1. ordered GaSe₀.₅S₀.₅ (space group P-3m1, #164), two-dimensional structure, 1 layer: GLLB-SC calculated minimum direct energy gap 3.858 eV
2. K₂MgH₄Cr₂O₁₀ (space group P-1, #2), Cl dopant on an O site (Cl(O)) (site 2 of 5), 1 in 20: PBEsol+U calculated E_LUMO − E_HOMO 1.433 eV
3. CaPtAs (calcium platinum arsenide) (space group Pmc2₁, #26), (110) slab, 7.8 Å film: HISS ionization potential (IP) 3.77 eV
4. Y-In compound YIn₆ (space group P4/nbm, #125), (100) slab, 9.8 Å film: DFT (r2SCAN) ⟨d_NN⟩ 2.923 Å, slab thickness between the outermost nuclei 8.855 Å, shortest interatomic distance d_min 2.753 Å
5. YAgSnTe3 (space group P21/m), (100) surface, 8.5 Å film: HISS+SOC (remark: doubtful: it includes the strain energy of another functional's geometry) surface energy γ 0.33 J m⁻²
6. Ga₄N₂PSb (space group Amm2, #38): DFT-LDA density of states within about 0.4 eV of the Fermi energy 0.155 states/eV per atom
7. Sc₅As₃Se₃ (space group Pmm2, #25): DFT (r2SCAN) (remark: doubtful) hole effective mass (harmonic mean over directions) 1.741 m_e
8. CsKAgSb (cesium potassium silver antimonide) (space group Ama2, #40): DFT (r2SCAN) volume per atom 38.9 A^3/atom
9. ordered Cs₀.₅Rb₀.₅SbS₂ (space group C2, #5), (100) slab, 15.8 Å film: DFT (r2SCAN) EA 2.18 eV
10. ZnTeMoO6 (space group P21212), sheet, 1 layer: r2SCAN+D3(BJ) EA 4.75 eV
11. Fe-Co-Ga compound Fe₂CoGa (space group P4/mmm, #123), neutral Fe vacancy (V(Fe)), 32-atom cell: HISS net magnetic moment of the simulation cell (spin only) 58.01 Bohr magnetons, largest on-site spin moment 3.259 Bohr magnetons
12. Ta-Ru-Rh-Ga compound TaRuRhGa (space group I-4m2, #119), (100) slab, 10.3 Å film: AM05 (remark: doubtful: it includes the strain energy of another functional's geometry) surface energy γ 2.76 J m⁻²
13. Mn-Fe-Co compound Mn₂Fe₂Co (space group Fmmm, #69): PET-OMat-S (machine-learned potential) volume per atom 11.2 A^3/atom
14. ordered GeGaBiSe₀.₇₅S₀.₂₅ (space group P3m1, #156): r2SCAN+D3(BJ) electron band mass 0.56 m_e
15. V₃AgS₆ (vanadium silver sulfide) (space group R-3, #148), (11-20) slab, 5.5 Å film: vdW-DF-cx work function 5.38 eV
16. Co-Pt compound CoPt₃ (space group I4/mmm, #139), (100) slab, 5.7 Å film: BEEF-vdW work function 5.44 eV
17. WSi (space group P4/nmm), (001) surface, 11.2 Å film: mBEEF work function 4.14 eV
18. SrGd₂O₄ (strontium gadolinium oxide) (space group Fd-3m, #227), neutral O vacancy (V(O)), 28-atom cell, from the pure elements: DFT (r2SCAN) energy of formation 6.69 eV
19. Cd₂HgS₂Se (space group Imm2, #44), (010) slab, 6.3 Å film: mBEEF (remark: doubtful: it includes the strain energy of another functional's geometry) surface energy γ 0.31 J m⁻²
20. ordered In₀.₁₂₅Ga₀.₈₇₅Te₀.₁₂₅Se₀.₈₇₅ (space group P3m1, #156), Sb dopant on a Se site (Sb(Se)) (site 3 of 7), 1 in 21: DD-RSH-CAM calculated largest energy gap near the Fermi level 0.524 eV, calculated E_LUMO − E_HOMO 0.086 eV, net magnetic moment of the simulation cell (spin only) 1 Bohr magnetons, largest on-site spin moment 0.208 Bohr magnetons
21. In2GaN3 (space group P-3m1): DFT (PBEsol) calculated minimum direct energy gap 0.621 eV
22. Li3CeSb2 (space group P-3m1), (10-10) surface, 11.8 Å film: PET-OMat-S (machine-learned potential) surface energy γ 0.84 J m⁻²
23. Ga₃N₂P (space group P3m1, #156), Si dopant on a Ga site (Si(Ga)) (next to 1 N), 1 in 12: DFT (r2SCAN) substitutional energy -0.01 eV
24. In-Ni-Bi compound InNiBi (space group F-43m, #216), (110) slab, 6.7 Å film: PBEsol+DMFT maximum dynamically screened moment of a d shell in the paramagnetic state 0.079 Bohr magnetons, largest instantaneous d-shell moment m_inst 0.964 Bohr magnetons, quasiparticle mass renormalization 1.213